With PBEsol, we obtain for HfZrCdAg (P4mm) an elastic Debye temperature of 247.0 K.
With optB86b-vdW, we obtain for AlInN4Sc2 (#166) a mean electron effective mass of 0.54 m_e.